Computed values

| Compound | Space group | System | Theory | Remark | Result |
|---|---|---|---|---|---|
| SrCu2O4 | I41/a, #88 | Ni_Cu defect, 1 out of 8 | DD-RSH-CAM | - | calculated widest gap near the Fermi level 1.512 eV; calculated gap between filled and empty levels 1.512 eV; net spin moment of the cell 1 μB; largest spin moment on one atom 1.156 μB |
| TaCrMo4C4 | P2/m, #10 | - | HSE12 | - | magnetic moment 0.2 μB per atom |
| MnPt2Cu6 | C2/m | (100) surface, 10.5 Å film | DFT (r2SCAN) | not the ground state | density of states within about 0.2 eV of the Fermi level 0.384 states/eV per atom; spin polarisation near the Fermi level -6.91 %; largest spin moment on one atom 3.984 μB |
| CaMg2Rh | Cmcm, #63 | V_Rh^0 defect, relative to the pure elements, supercell of 32 atoms | DFT (r2SCAN) | - | formation energy 1.5 eV |
| Y3NbFe8 | Cm, #8 | Nb_Fe^0 defect (site 1 of 4), supercell of 36 atoms | DFT (r2SCAN) | - | density of states within about 0.4 eV of the Fermi level 0.642 states/eV per atom; spin polarisation near the Fermi level -21.98 %; net spin moment of the cell 40.63 μB; largest spin moment on one atom 2.589 μB |
| Hf2Te3 | R-3, #148 | V_Hf^0 defect (8-fold site), Te-rich limit, 30-atom supercell | DFT (PBEsol) | - | formation energy -1.5 eV |
| USbBi | P4/nmm, #129 | - | DFT (r2SCAN) | - | density of states within about 0.4 eV of the Fermi level 0.964 states/eV per atom; largest spin moment on one atom 2.275 μB |
| RhCuSe4 | P2/m, #10 | Fe_Cu defect, 1 out of 4 | DFT (PBEsol) | doubtful: this method may have relaxed the cell to another structure than the given one | density of states within about 0.4 eV of the Fermi level 0.434 states/eV per atom; spin polarisation near the Fermi level -25.80 %; net spin moment of the cell 1.314 μB; largest spin moment on one atom 1.380 μB |
| chalcopyrite copper indium ditelluride | - | Sb_Cu defect, 1 out of 8 | DFT (r2SCAN) | doubtful: the k-mesh, or the interpolation on it, may be too coarse | lattice constant a 6.377 Å; lattice constant c 12.52 Å |
| Ca2YAgSe4 | P2/m, #10 | - | hybrid DFT (HSE06) | - | calculated widest gap near the Fermi level 1.446 eV; calculated gap between filled and empty levels 1.446 eV |
| In5Ga3P3As5 | Pmm2 | - | hybrid DFT (HSE06) | - | calculated widest gap near the Fermi level 0.847 eV; calculated gap between filled and empty levels 0.847 eV |
| LiCa2TcH6 | Fm-3m | Mo substituting for Tc, 1 in 4 | r²SCAN+rVV10 | - | net spin moment of the cell 1 μB; largest spin moment on one atom 0.426 μB |